r²SCAN run on CeIr2B2 [Fddd] finished: Vzz at the B nucleus = 1.20 ×10²¹ V/m², electric field gradient asymmetry η at the boron nucleus = 0.96, absolute value of eQV_zz/h at the boron nucleus = 1.17 MHz, highest NQR transition frequency for B = 0.671 MHz
r2SCAN+U shifted to the HSE06 gap run on TlFeO3 [Pnma] finished: refractive index in the long-wavelength limit = 2.54, ε∞ = 6.45, real refractive index (589 nm) = 2.82, Δn (long-wavelength limit) = 0.074, optical anisotropy Δn (589 nm) = 0.041, lowest photon energy with direct absorption coefficient α_dir ≥ 1 μm⁻¹ = 2.27 eV